Calculated properties

DFT (r2SCAN) run on CuIr2Te4 in Fd-3m finished: spectral reflectance R(λ) at 450 nm = 47 %, spectral reflectance R(λ) at 550 nm = 42 %, spectral reflectance R(λ) at 633 nm = 42 %, spectral reflectance R(λ) at 650 nm = 42 %